Crystal & Symmetry & Functional & Result \\
\hline
YbCN2 & Pnma & r2SCAN & electron mass (along c) 0.54 m_e; electron mass (along b) 0.57 m_e; electron mass (along a) 1.1 m_e \\
SrIr2Sn2 & P4/nmm & r2SCAN & elastic constant (C11) 154 GPa; elastic constant (C12) 88.8 GPa; elastic constant (C13) 98.5 GPa; elastic constant (C33) 165 GPa; elastic constant (C44) 36.2 GPa; elastic constant (C66) 42.6 GPa \\
Ho2In & P6_3/mmc & r2SCAN & resistivity times mean free path along worst axis 24.2 ×10⁻¹⁶ Ω m²; spin polarisation of current 32 % \\
LiMgCoF6 & P4_2nm & r2SCAN+U & electron mass (in the ab plane) 48 m_e \\
SrNb2V2O11 & Cm & r2SCAN & electrons per atom (filled shells, Nb 4d) 2.4; band centre from the valence band top (filled shells, Nb 4d) -3.73 eV; electrons per atom (filled shells, V 3d) 2.9; band centre from the valence band top (filled shells, V 3d) -3.02 eV; electrons per atom (filled shells, O 2p) 4.8; band centre from the valence band top (filled shells, O 2p) -2.13 eV \\
Bi2ZnZrO6 & R3 & r2SCAN & quadrupole coupling size (Zr) 29.7 MHz; highest NQR line (Zr) 8.91 MHz \\
Na2CeScCl8 & P2/m & r2SCAN+U & magnetisation 0.035 T \\
AgMn2S4 & Fd-3m & r2SCAN & magnetisation 0.61 T; spin polarisation at Fermi level 100 % \\
Fe5Pt6Cu & Cmmm & r2SCAN & site moments (Cu) 0.07 μB \\
AgSc2S4 & Fd-3m & r2SCAN & elastic constant (C11) 85.9 GPa; elastic constant (C12) 65.3 GPa; elastic constant (C44) 22.1 GPa \\
La2Rh4SnP3 & P-4m2 & r2SCAN & electrons per atom (filled shells, La 5d) 2.2; band centre from the Fermi level (filled shells, La 5d) -2.90 eV; electrons per atom (filled shells, La 4f) 0.2; band centre from the Fermi level (filled shells, La 4f) -2.15 eV; electrons per atom (filled shells, Rh 4d) 8.3; band centre from the Fermi level (filled shells, Rh 4d) -3.00 eV \\
C16H12I2N4 & P2_1/c & r2SCAN+rVV10 & electrons per atom (filled shells, I 5p) 4.9; band centre from the valence band top (filled shells, I 5p) -1.66 eV \\
Ca3Mg4Cu2 & C2/m & r2SCAN & plasma frequency 4.33 eV; rms Fermi velocity 5.43 ×10⁵ m/s; resistivity times mean free path 16.0 ×10⁻¹⁶ Ω m²; lowest plasma frequency 3.94 eV; highest plasma frequency 4.55 eV; resistivity times mean free path along best axis 14.5 ×10⁻¹⁶ Ω m² \\
MoRhCu & Imm2 & r2SCAN & plasma frequency 5.51 eV; rms Fermi velocity 5.14 ×10⁵ m/s; resistivity times mean free path 8.86 ×10⁻¹⁶ Ω m²; lowest plasma frequency 4.18 eV; highest plasma frequency 6.51 eV; resistivity times mean free path along best axis 6.48 ×10⁻¹⁶ Ω m² \\
alpha-BaAl2Ge2 & - & HSE06 & calculated band gap 0.00 eV \\
CsBe2VF8 & R-3 & r2SCAN+U & mean Bader charge (Cs) 0.95 e; mean Bader charge (Be) 1.78 e; mean Bader charge (V) 2.17 e; mean Bader charge (F) -0.84 e \\
Ba4MnSb4 & P4_2/nmc & HSE06 & calculated gap of one spin 1.39 eV \\
Rb2AsF6 & Fm-3m & r2SCAN & quadrupole coupling size (As) 0.084 MHz; highest NQR line (As) 0.042 MHz; field gradient Vzz (F) 13.2 ×10²¹ V/m²; field gradient's asymmetry (F) 0.00 \\
Hf2BCl2 & R-3m & r2SCAN+rVV10 & mean Bader basin volume (Hf) 12.8 Å³; mean Bader basin volume (B) 16.1 Å³; mean Bader basin volume (Cl) 25.6 Å³ \\
Ag5GeO4 & P2_1/c & r2SCAN & mean electron mass 0.67 electron masses \\
Ce6PSe3S2 & C2/m & r2SCAN & nearest neighbours (Ce–P) 2.89 Å; nearest neighbours (Ce–S) 2.91 Å; nearest neighbours (Ce–Se) 3.04 Å \\
Sc4Ir2PdGa & R-3m & r2SCAN & volume 17.4 Å³ per atom \\
LaRh6Ge3Sb & P-6m2 & r2SCAN & electrons per atom (filled shells, Sb 5p) 3.1; band centre from the Fermi level (filled shells, Sb 5p) -5.14 eV \\
ordered CaMg0.2Zn0.8 & P4/mmm & r2SCAN & permittivity at 633 nm (ε1) -6.2; permittivity at 633 nm (ε2) 10 \\